Computed values

Formula & System & Theory & Remark & Br 3d5/2 binding energy (referenced to the vacuum level of the adsorbate-free surface, calibrated to one measured line) [eV] \\
\hline
bare (110) face of In$_{0.5}$Ga$_{0.5}$As & Br atom (bonded to In of the surface) of reacted HBr (split into Br (on In) and H (on As)), coverage 0.69 per nm² & PBEsol ΔSCF on r2SCAN+rVV10 geometries & its lab check passed, but had no case like this; the alloy is an ordered stand-in; other products may be lower & 72.90 \\